Computed values

Formula	Symmetry	Functional	Enthalpy of formation [eV/atom]
CuLi3O3	P4_2/mnm	r²SCAN+U	-1.64